DFT results

With PET-OMat-S (machine-learned potential), we obtain for V$_5$Ge$_3$ (P6$_3$/mcm) (+1% strain applied along the [1$\bar{1}$00] axis) a strain-induced change in total energy of 0.520 meV per atom and a uniaxial stress (+ tensile, − compressive) of 1.046 GPa.

Calculations on ZnPtF$_6$ (P$\bar{3}$1c) with r2SCAN meta-GGA yield an elastic stiffness coefficient c$_{33}$ of 101.8 GPa, an elastic stiffness coefficient c$_{44}$ of 42.33 GPa, a ν$_{VRH}$ of 0.271, a polycrystalline longitudinal sound velocity of 3.730 km s⁻¹, a transverse wave speed c$_T$ in a polycrystalline solid of 2.089 km s⁻¹ and a Debye temperature from elastic constants of 301.4 K.

With r2SCAN meta-GGA, we obtain for Ba$_2$SrZr$_2$TiO$_9$ (P$\bar{3}$m1) an electron band mass of 0.68 m_0.

Calculations on Sr$_3$RuFe$_2$O$_9$ (P$\bar{3}$m1) ((11$\bar{2}$0) biaxial strain, ε = +0.5%) with r2SCAN meta-GGA yield a net magnetization of 0.8 μB per atom.

With r2SCAN-L, we obtain for Co$_2$Al$_2$Ge (P$\bar{3}$m1) a calculated electronic band gap of 0.0 eV.

Calculations on LiH$_2$I (P2$_1$/m) ((001) biaxial strain, ε = -0.75%) with rev-vdW-DF2 yield an a-axis lattice constant of 4.093 Å, a b-axis lattice constant of 4.107 Å, a c-axis lattice parameter of 9.545 Å, a ρ$_{calc}$ of 2.813 g/cm³, an average nearest-neighbor distance of 1.805 Å and a smallest first-neighbour distance of hydrogen of 0.766 Å.

With HSE06 hybrid DFT, we obtain for ScLaSe3 (P21/m) a transverse wave speed c$_T$ in a polycrystalline solid of 2.087 km s⁻¹ and a Debye temperature from elastic constants of 230.4 K.

Calculations on Mo$_4$CrSi$_3$ (I4/mcm) ((100) biaxial strain, ε = -0.5%) with r2SCAN meta-GGA yield a c-axis lattice parameter of 4.749 Å, a ρ$_{calc}$ of 7.938 g/cm³, an average nearest-neighbor distance of 2.480 Å, a smallest first-neighbour distance of chromium of 2.374 Å, a distance from chromium to the furthest atom in its first coordination sphere of 2.461 Å and an out-of-plane strain normal to (100) of 0.393 %.

With PET-OMat-S (machine-learned potential), we obtain for In2Al2NAs3 (Pmm2) an average volume per atom of 22 Å³ per atom.

With HSE06 hybrid DFT, we obtain for ordered Hg$_{0.75}$Zn$_{0.25}$S$_{0.25}$Te$_{0.75}$ (R3m) an average volume per atom of 31 Å³ per atom.

Calculations on GaAlAsBi (Pmn2$_1$) with rev-vdW-DF2 yield a calculated electronic band gap of 0.0 eV.

With HSE06 hybrid DFT, we obtain for CrMoFe$_2$As$_4$ (Pm) an average volume per atom of 16 Å³ per atom.

Calculations on Be$_5$Fe (F$\bar{4}$3m) with DFT-LDA yield a net magnetization of 0.2 μB per atom.

With WC, we obtain for Cs$_2$TlCl$_5$ (I4mm) a calculated minimum direct band gap of 2.572 eV.

With DFT (PBEsol), we obtain for ordered Mg$_{0.2}$Cd$_{0.8}$S$_{0.2}$Te$_{0.8}$ (I$\bar{4}$m2) a Debye temperature from elastic constants of 170.7 K.

With SevenNet-l3i5 (machine-learned potential), we obtain for TaMo$_2$C$_2$ (R$\bar{3}$m) a bulk modulus B$_0$ of 288 GPa.